DFT results

TlCs₂Po₆ (I4/mmm, no. 139); r2SCAN+rVV10; width of the hyperbolic range of photon energy 2.78 eV; chroma C* 7; lightness L* 86; redness a* -2; yellowness b* 7; least plasma energy over polarisations 0.32 eV
Sr2Pd6B (Fm-3m); r²SCAN; width of the hyperbolic range of photon energy 0.00 eV; chroma C* 7; lightness L* 75; redness a* 0.00; yellowness b* 7; least plasma energy over polarisations 3.99 eV
CoMo₂B₂ (Immm, no. 71); r²SCAN; width of the hyperbolic range of photon energy 0.00 eV; chroma C* 3; lightness L* 80; redness a* 0.00; yellowness b* 2; least plasma energy over polarisations 3.65 eV
Mg₂B₃C (P6̄m2, no. 187); r²SCAN; width of the hyperbolic range of photon energy 0.18 eV; chroma C* 27; lightness L* 70; redness a* 10; yellowness b* 25; least plasma energy over polarisations 4.35 eV
Ca₂LiSi₃ (Fmmm, no. 69); r²SCAN; width of the hyperbolic range of photon energy 0.06 eV; chroma C* 4; lightness L* 70; redness a* -3; yellowness b* -3; least plasma energy over polarisations 1.56 eV
In₄SiP (P3̄m1, no. 164); r²SCAN; width of the hyperbolic range of photon energy 0.13 eV; chroma C* 3; lightness L* 92; redness a* 1; yellowness b* 2; least plasma energy over polarisations 1.97 eV
SrIn7 (P4/mmm); r²SCAN; width of the hyperbolic range of photon energy 0.00 eV; chroma C* 0.00; lightness L* 93; redness a* 0.00; yellowness b* 0.00; least plasma energy over polarisations 6.07 eV
Cu₄BaAs₂ (Cmmm, no. 65); r2SCAN+rVV10; width of the hyperbolic range of photon energy 0.00 eV; chroma C* 5; lightness L* 69; redness a* -4; yellowness b* 3; least plasma energy over polarisations 2.99 eV
BaRuP (P4/nmm); r²SCAN; width of the hyperbolic range of photon energy 0.00 eV; chroma C* 10; lightness L* 66; redness a* 10; yellowness b* 0.00; least plasma energy over polarisations 1.78 eV
Ga₂Zn₃Ca (P6/mmm, no. 191); r²SCAN; width of the hyperbolic range of photon energy 0.00 eV; chroma C* 3; lightness L* 88; redness a* 0.00; yellowness b* 3; least plasma energy over polarisations 6.08 eV
Pd2Pb3 (P63/mmc); r²SCAN; width of the hyperbolic range of photon energy 0.00 eV; chroma C* 6; lightness L* 89; redness a* 0.00; yellowness b* 6; least plasma energy over polarisations 4.99 eV
L21 Zn₂AuAg; r²SCAN; width of the hyperbolic range of photon energy 0.00 eV; chroma C* 25; lightness L* 84; redness a* 23; yellowness b* 8; least plasma energy over polarisations 9.30 eV
Pd₂CaP₂ (I4/mmm, no. 139); r²SCAN; width of the hyperbolic range of photon energy 0.09 eV; chroma C* 4; lightness L* 71; redness a* 0.00; yellowness b* 4; least plasma energy over polarisations 4.46 eV
Cd₂Pt₂Ba (I4/mmm, no. 139); r²SCAN; width of the hyperbolic range of photon energy 0.00 eV; chroma C* 2; lightness L* 76; redness a* -1; yellowness b* 1; least plasma energy over polarisations 4.13 eV
CdPdLi₂ (Fm3̄m, no. 225); r²SCAN; width of the hyperbolic range of photon energy 0.00 eV; chroma C* 15; lightness L* 90; redness a* 5; yellowness b* 14; least plasma energy over polarisations 7.52 eV
GaNiGe (F4̄3m, no. 216); r²SCAN; width of the hyperbolic range of photon energy 0.00 eV; chroma C* 18; lightness L* 74; redness a* -1; yellowness b* -18; least plasma energy over polarisations 7.38 eV
AlInPt (F4̄3m, no. 216); r²SCAN; width of the hyperbolic range of photon energy 0.00 eV; chroma C* 46; lightness L* 92; redness a* -9; yellowness b* 45; least plasma energy over polarisations 8.11 eV
TaP (I4₁md, no. 109); r²SCAN; width of the hyperbolic range of photon energy 0.00 eV; chroma C* 1; lightness L* 74; redness a* 0.00; yellowness b* 1; share of sunlight that a flat surface absorbs 50 %
BiTe (P-3m1); r²SCAN; width of the hyperbolic range of photon energy 0.00 eV; chroma C* 5; lightness L* 85; redness a* -1; yellowness b* -5; share of sunlight that a flat surface absorbs 41 %
Tc₂MoTi (Fm3̄m, no. 225); r²SCAN; width of the hyperbolic range of photon energy 0.00 eV; chroma C* 3; lightness L* 82; redness a* 3; yellowness b* -1; least plasma energy over polarisations 4.18 eV
ordered Mg₁.₅Cd₁.₅Ag₆Al (R3, no. 146); r²SCAN; width of the hyperbolic range of photon energy 0.00 eV; chroma C* 2; lightness L* 91; redness a* -1; yellowness b* 2; least plasma energy over polarisations 4.23 eV
BaAs₃ (C2/m, no. 12); r2SCAN+rVV10; width of the hyperbolic range of photon energy 0.00 eV; chroma C* 2; lightness L* 69; redness a* -2; yellowness b* 1; share of sunlight that a flat surface absorbs 64 %
RuLuSi (Pnma, no. 62); r²SCAN; width of the hyperbolic range of photon energy 0.00 eV; chroma C* 2; lightness L* 74; redness a* -1; yellowness b* 2; least plasma energy over polarisations 2.17 eV
Cu3FeS8 (R-3); r²SCAN; width of the hyperbolic range of photon energy 0.00 eV; chroma C* 7; lightness L* 59; redness a* 6; yellowness b* -4; least plasma energy over polarisations 3.23 eV
CoLi₄H₄ (I4/m, no. 87); r2SCAN+rVV10; width of the hyperbolic range of photon energy 0.00 eV; chroma C* 4; lightness L* 60; redness a* 0.00; yellowness b* -4; least plasma energy over polarisations 2.81 eV
In₃Li₂ (P4/m, no. 83); r²SCAN; width of the hyperbolic range of photon energy 0.00 eV; chroma C* 1; lightness L* 91; redness a* 0.00; yellowness b* 1; least plasma energy over polarisations 6.59 eV
Rh6CdAs4 (P-6m2); r²SCAN; width of the hyperbolic range of photon energy 0.00 eV; chroma C* 4; lightness L* 74; redness a* 2; yellowness b* -3; least plasma energy over polarisations 2.32 eV
Pt₉Pd₆IrP₂ (Cm, no. 8); r²SCAN; width of the hyperbolic range of photon energy 0.00 eV; chroma C* 4; lightness L* 85; redness a* 1; yellowness b* 4; least plasma energy over polarisations 2.35 eV
Li2PbSn2 (P4/mmm); r²SCAN; width of the hyperbolic range of photon energy 0.00 eV; chroma C* 2; lightness L* 94; redness a* -2; yellowness b* -1; least plasma energy over polarisations 6.23 eV
ThTe₃ (Cmcm, no. 63); r2SCAN+rVV10; width of the hyperbolic range of photon energy 0.65 eV; chroma C* 2; lightness L* 66; redness a* 2; yellowness b* 0.00; least plasma energy over polarisations 0.33 eV
In₃Li (Pm3̄m, no. 221); r2SCAN+rVV10; width of the hyperbolic range of photon energy 0.00 eV; chroma C* 2; lightness L* 95; redness a* -1; yellowness b* 2; least plasma energy over polarisations 9.02 eV
ThYTe₄I (Amm2, no. 38); r2SCAN+rVV10; width of the hyperbolic range of photon energy 1.02 eV; chroma C* 3; lightness L* 60; redness a* -3; yellowness b* -1; least plasma energy over polarisations 0.10 eV